{"compound": "Ni3Pd2Co2", "space_group": "Imm2", "method": "hybrid DFT (HSE06)", "magnetic moment [μB per atom]": 1.07}
{"compound": "VO", "space_group": "I-4m2", "method": "HISS", "magnetic moment [μB per atom]": 0.00}
{"compound": "LaMnGe", "space_group": "P4/nmm", "system": "+1% uniaxial strain along [001]", "method": "DFT (r2SCAN)", "remark": "doubtful: it relaxed to a cell whose proportions differ from the given one's by over 8%", "magnetic moment [μB per atom]": 1.29}
{"compound": "Co3Fe4", "space_group": "I4/mmm", "method": "GAM", "magnetic moment [μB per atom]": 2.40}
{"compound": "Pd3Fe", "space_group": "Pmmn", "system": "two-up, two-down spin sequence", "method": "SOGGA", "magnetic moment [μB per atom]": 0.00, "experimental value": "Pd3Fe (Cu3Au type, Pm-3m): saturation moment per atom = 1.1 μB (polycrystal, atomically ordered, extrapolated to 0 K, magnetisation)"}
{"compound": "Zn2V4O9", "space_group": "P1", "method": "DFT (r2SCAN)", "magnetic moment [μB per atom]": 0.40}
{"compound": "WNi4Al", "space_group": "F-43m", "system": "on the lattice of WMn4Al", "method": "vdW-DF-cx", "remark": "doubtful", "magnetic moment [μB per atom]": 0.07}
{"compound": "NiPt2Fe", "space_group": "P4/mmm", "method": "DFT (LDA)", "magnetic moment [μB per atom]": 0.94}
{"compound": "PtCo3Ni", "space_group": "R3m", "system": "-1.5% uniaxial strain along [010]", "method": "HSEsol", "magnetic moment [μB per atom]": 1.44}
{"compound": "MnFeZrGe2", "space_group": "I-4m2", "system": "+3% biaxial strain in the (110) plane, other dimensions held", "method": "DFT-PBEsol", "magnetic moment [μB per atom]": 0.79}
{"compound": "Ni15CoFe4", "space_group": "P4/mmm", "method": "DFT (r2SCAN)", "magnetic moment [μB per atom]": 1.28}
{"compound": "Ni4PtFeMn4", "space_group": "P4mm", "system": "(001) in-plane biaxial strain of +1.6%, no out-of-plane cell relaxation", "method": "optB88-vdW", "magnetic moment [μB per atom]": 1.97}